Simulation summary

formula & system & theory & remark & result \\
\hline
Pd adatom on freestanding monolayer 1T-SnSe2 & - & HSE06 hybrid DFT & such sites, shapes and spins missed their lab check & total spin magnetisation (q = +2) 0.0 μB; nearest-neighbor distance of the Pd atom (to Se) in the +2 charge state 2.38 angstrom; height of palladium above the surface atomic plane of the 2D layer (charge state +2) 0.19 angstrom; q_Bader(Pd), charge state +2 0.06 e; total spin magnetisation (q = +1) 1 μB; nearest-neighbor distance of the Pd atom (to Se) in the +1 charge state 2.42 angstrom \\
interstitial C near the SiO2/4H-SiC interfaces on both polar faces (model 3) & 5.0 Å into amorphous SiO2 from interface 2 (C face, (000-1), of 4H-SiC), bonded to 1 O + 1 Si at charge +2 and to 1 O + 2 Si at charge -2 & HSE06 hybrid DFT & one site in one model & M_tot (spin) for charge state 0 0.00 μB; d(C–O), shortest bond of the C atom, q = 0 1.220 angstrom; IAO partial charge on C (charge state 0) -0.20 e \\
Si vacancy near the interface of a HfO2/SiO2 stack on Si(001) & at a depth of 4.4 Å in the Si from interface 1, between its upper (001) surface and SiO2, site bound to 4 Si & HSE06 hybrid DFT & one site in one model; the defect moves or rebonds away from this site & M_tot (spin) for charge state +2 0.00 μB; closest Si–Si distance across the vacancy at charge +2 2.31 angstrom \\
N_O + H near the interface of amorphous SiO2 on amorphous InGaZnO4 & within non-crystalline InGaZnO4, 1.1 Å from interface no. 2 & HSE06 hybrid DFT & one site in one model & M_tot (spin) for charge state +1 1 μB; peak single-atom spin from Hirshfeld population analysis, on N, in the +1 charge state 0.79 μB \\
interstitial O atom in the vicinity of the a-HfO2/a-In2O3 interface & in a-In2O3, 1.0 Å from interface 1, bonded to 1 Hf + 2 In for q = +2 and 2 Hf + 2 In for q = -2 & HSE06 hybrid DFT & one site in one model; the defect moves or rebonds away from this site; its depth differs with its charge & M_tot (spin) for charge state -1 1 μB; d(O–Hf), shortest bond of the O atom, q = -1 2.117 angstrom; IAO partial charge on O (charge state -1) -0.80 e; peak single-atom spin from Hirshfeld population analysis, on O, in the -1 charge state 0.45 μB \\
an N dangling bond (backed by three Ga) with added H near the interface of HfO2 on GaN(0001) & 1.3 Å into the GaN from interface 2, the N face, (000-1), of GaN against HfO2 & HSE06 hybrid DFT & one site in one model & M_tot (spin) for charge state 0 0.00 μB \\
Ge vacancy defect near the (001) Ge/GeO2 interface & 3.5 Å into the Ge from interface 1, Ge coordination 4 & HSE06 hybrid DFT & one site in one model & M_tot (spin) for charge state -1 1 μB; closest Ge–Ge distance across the vacancy at charge -1 3.19 angstrom; peak single-atom spin from Hirshfeld population analysis, on Ge, in the -1 charge state 0.46 μB \\
Al on Si's site near the interface of SiO2 on Si(001) (model 3) & site in the amorphous SiO2 film, 1.6 Å off interface 2, CN = 4 (O) & HSE06 hybrid DFT & one site in one model & M_tot (spin) for charge state -1 0.00 μB; d(Al–O), shortest bond of the Al atom, q = -1 1.726 angstrom; IAO partial charge on Al (charge state -1) 1.38 e \\
interstitial H in the HfO2/Ge(001) interface region & 1.2 Å into the Ge from interface 2, the lower (001) face of Ge against HfO2, bonded to 1 O at charge +1, bonded to 1 O at charge -1 & HSE06 hybrid DFT & one site in one model & M_tot (spin) for charge state 0 1 μB; d(H–Ge), shortest bond of the H atom, q = 0 1.544 angstrom; IAO partial charge on H (charge state 0) -0.04 e; peak single-atom spin from Hirshfeld population analysis, on Ge, in the 0 charge state 0.24 μB \\
As dangling bond (backed by two Ga) with added F near the interface of Al2O3 on As-terminated GaAs(001) & 0.7 Å into the GaAs from its upper (001) interface with Al2O3, arsenic-terminated (interface 1) & HSE06 hybrid DFT & one site in one model; the passivant doesn't stay bonded at the defect; the defect moves or rebonds away from this site & M_tot (spin) for charge state 0 0.00 μB; d(F–Al), shortest bond of the F atom, q = 0 1.722 angstrom; IAO partial charge on F (charge state 0) -0.60 e \\
O-vacancy defect near the HfO2(100) (orthorhombic)/Al2O3 (amorphous) interface & site 5.9 Å deep in the orthorhombic HfO2 layer from interface 1, bound to 3 Hf atoms & HSE06 hybrid DFT & one site in one model & M_tot (spin) for charge state -2 0.00 μB; closest Hf–Hf distance across the vacancy at charge -2 3.05 angstrom \\
Si on Hf's site near the interface of monoclinic HfO2(001) on amorphous SiO2 & 3.9 Å into the monoclinic HfO2 from interface 1, at a site bonded to 7 O & HSE06 hybrid DFT & one site in one model & M_tot (spin) for charge state -2 0.00 μB; d(Si–O), shortest bond of the Si atom, q = -2 1.721 angstrom; IAO partial charge on Si (charge state -2) 0.84 e \\
interstitial H defect in the near-interface region of an amorphous Al2O3/bixbyite In2O3(001) stack & within amorphous Al2O3, 0.6 Å off interface 2, attached to 1 O in charge state q = +1, to 2 Al in charge state q = -1 & HSE06 hybrid DFT & one site in one model & M_tot (spin) for charge state +1 0.00 μB; d(H–O), shortest bond of the H atom, q = +1 0.968 angstrom; IAO partial charge on H (charge state +1) 0.40 e \\
Al vacancy near the Si3N4/polar-Al0.25Ga0.75N interfaces & at 3.2 Å into Al0.25Ga0.75N off interface 1, the Al0.25Ga0.75N (0001) metal-polar face bordering Si3N4, with bonds to 4 N & HSE06 hybrid DFT & one site in one model; a broken-symmetry spin state & M_tot (spin) for charge state +1 0.00 μB; closest N–N distance across the vacancy at charge +1 3.60 angstrom; peak single-atom spin from Hirshfeld population analysis, on N, in the +1 charge state 0.77 μB \\
a regular As-As bond with added N near the interface of Al2O3 on As-terminated In0.5Ga0.5As(001) & 1.2 Å into the In0.5Ga0.5As from interface 1, the upper As-terminated (001) face of In0.5Ga0.5As against Al2O3 & HSE06 hybrid DFT & one site in one model & M_tot (spin) for charge state 0 1 μB; d(N–As), shortest bond of the N atom, q = 0 1.812 angstrom; IAO partial charge on N (charge state 0) -0.95 e; peak single-atom spin from Hirshfeld population analysis, on As, in the 0 charge state 0.67 μB \\
substitutional Zn on an Hf site near the amorphous HfO2/amorphous In3GaZn2O8 interface & site in the amorphous HfO2 film, 0.9 Å off interface 2, CN = 8 (O) & HSE06 hybrid DFT & one site in one model & M_tot (spin) for charge state +1 1 μB; d(Zn–O), shortest bond of the Zn atom, q = +1 1.994 angstrom; IAO partial charge on Zn (charge state +1) 1.51 e; peak single-atom spin from Hirshfeld population analysis, on O, in the +1 charge state 0.57 μB \\
interstitial H near the interface of HfO2 on Ga-terminated GaAs(001) & 0.1 Å into the amorphous HfO2 from interface 2, the lower cation-terminated (001) face of GaAs against HfO2, bonded to 1 O at charge +1, bonded to 1 Ga + 1 Hf at charge -1 & HSE06 hybrid DFT & one site in one model & M_tot (spin) for charge state +1 0.00 μB; d(H–O), shortest bond of the H atom, q = +1 0.977 angstrom; IAO partial charge on H (charge state +1) 0.37 e \\
a Si vacancy near the interface of Al2O3 on Si(001) & 8.6 Å into the Si from interface 2, the lower (001) face of Si against Al2O3, at a site bonded to 4 Si & HSE06 hybrid DFT & one site in one model & M_tot (spin) for charge state +2 0.00 μB; closest Si–Si distance across the vacancy at charge +2 3.74 angstrom \\
interstitial O atom in the vicinity of the a-Al2O3/a-InGaZnO4 interface & 6.0 Å into a-InGaZnO4 from interface 2, q = +2: 2 O neighbours, q = -2: 1 Ga + 3 In + 1 Zn neighbours & HSE06 hybrid DFT & one site in one model & M_tot (spin) for charge state +2 0.00 μB; distance from the O atom to its nearest bonded neighbour, O, charge state +2 1.412 angstrom; IAO partial charge on O (charge state +2) -0.04 e \\
one N atom on free-standing graphene with a Stone-Wales defect & at the penetration transition state & RPBE-D3(0) on r2SCAN+rVV10 geometries & bonds of the sheet break open & M_tot (spin) 0.98 μB \\
SiO2 on strained Si0.75Ge0.25(001), lattice-matched in-plane to Si & Si dangling bond (backed by two Si and one Ge, a centre of the Pb family) with added O near the interface, z = 0.9 Å into Si0.75Ge0.25, with z = 0 at interface 1 & HSE06 hybrid DFT & one site in one model; the passivant also bonds to other atoms; its rebonding leaves an atom further out short of a bond & M_tot (spin) for charge state 0 1 μB; d(O–Si), shortest bond of the O atom, q = 0 1.640 angstrom; IAO partial charge on O (charge state 0) -0.89 e; peak single-atom spin from Hirshfeld population analysis, on Si, in the 0 charge state 0.56 μB \\
an S vacancy with added F near the interface of amorphous HfO2 on monolayer MoS2 & 1.5 Å into the monolayer MoS2 from interface 1 & HSE06+D3(BJ) & one site in one model & M_tot (spin) for charge state 0 1 μB; d(F–Mo), shortest bond of the F atom, q = 0 2.129 angstrom; IAO partial charge on F (charge state 0) -0.52 e; peak single-atom spin from Hirshfeld population analysis, on Mo, in the 0 charge state 0.79 μB \\
V_Ga close to the coherent Al0.5Ga0.5N/GaN(0001) heterointerface, Al0.5Ga0.5N strained to GaN & 1.0 Å into the Al0.5Ga0.5N from interface 2, the N-face (000-1) of GaN against Al0.5Ga0.5N, site bonded to 4 N & HSE06 hybrid DFT & one site in one model; a broken-symmetry spin state & M_tot (spin) for charge state +1 0.00 μB; closest N–N distance across the vacancy at charge +1 3.55 angstrom; peak single-atom spin from Hirshfeld population analysis, on N, in the +1 charge state 0.75 μB \\
O_i near the SiO2/Si-strained Si0.5Ge0.5(001) interface & Si0.5Ge0.5, 0.8 Å from interface 2, bonding to Si: 2 at charge 0, 2 at charge -2 & HSE06 hybrid DFT & one site in one model; its rebonding leaves an atom further out short of a bond; its depth differs with its charge & M_tot (spin) for charge state -2 0.00 μB; d(O–Si), shortest bond of the O atom, q = -2 1.676 angstrom; IAO partial charge on O (charge state -2) -0.95 e \\
a regular Al atom (as a self-trapping site) near the interface of amorphous Al2O3 on amorphous InGa3Zn2O8 & 1.9 Å into the amorphous Al2O3 from interface 2, at a site bonded to 4 O & HSE06 hybrid DFT & one site in one model & M_tot (spin) for charge state 0 0.00 μB \\
C_O + H near the interface of amorphous Al2O3 on amorphous InGaZn4O7 & within non-crystalline InGaZn4O7, 6.6 Å from interface no. 1 & HSE06 hybrid DFT & one site in one model; the passivant doesn't stay bonded at the defect; its depth differs with its charge & M_tot (spin) for charge state +5 0.00 μB \\
V_O+OH defect near the interface of a Si4O5N2 layer on Si(001) & within non-crystalline Si4O5N2, 0.3 Å from interface no. 1 & HSE06 hybrid DFT & one site in one model; its depth differs with its charge & M_tot (spin) for charge state 0 1 μB; peak single-atom spin from Hirshfeld population analysis, on Si, in the 0 charge state 0.56 μB \\
an O vacancy with 2 N in place of 2 O beside it near the interface of amorphous Al2O3 on β-Ga2O3(-201) & 1.1 Å into the β-Ga2O3 from interface 1 & HSE06 hybrid DFT & one site in one model; involves a charge at which two N have bonded as N2 or its anion; the defect moves or rebonds away from this site & M_tot (spin) for charge state +3 1 μB; peak single-atom spin from Hirshfeld population analysis, on N, in the +3 charge state 0.52 μB \\
V_As near the interface of coherently strained In0.5Ga0.5As on InP(001) & 0.8 Å deep in In0.5Ga0.5As from interface 1, site coordinated by 1 Ga and 3 In & HSE06 hybrid DFT & one site in one model & M_tot (spin) for charge state +3 0.00 μB; closest In–In distance across the vacancy at charge +3 4.97 angstrom \\
H at an interstitial site near the interface between the MoS2 monolayer and its amorphous SiO2 overlayer & monolayer MoS2, 0.4 Å from interface 1, O CN = 1 at q = +1, S CN = 1 at q = -1 & HSE06+D3(BJ) & one site in one model & M_tot (spin) for charge state -1 0.00 μB; d(H–S), shortest bond of the H atom, q = -1 1.389 angstrom; IAO partial charge on H (charge state -1) 0.03 e \\
Si vacancy defect near the (001) Si/Si3N4 interface & 2.5 Å into the Si from interface 1, Si coordination 4 & HSE06 hybrid DFT & one site in one model; its rebonding leaves an atom further out short of a bond & M_tot (spin) for charge state 0 0.00 μB; closest Si–Si distance across the vacancy at charge 0 2.52 angstrom \\
Ge vacancy near the interface between SiO2 and relaxed Si0.25Ge0.75(001) & 6.1 Å deep in Si0.25Ge0.75 from interface 2, site coordinated by 3 Ge and 1 Si & HSE06 hybrid DFT & one site in one model & M_tot (spin) for charge state -3 1 μB; shortest Si-Ge internuclear distance across the vacancy with the defect in charge state -3 3.18 angstrom; peak single-atom spin from Hirshfeld population analysis, on Ge, in the -3 charge state 0.21 μB \\